Calculated properties

Within r2SCAN, Ba$_3$HfSn$_2$O$_9$ (space group No. 123) is found to have a formation energy of -2.9 eV atom⁻¹.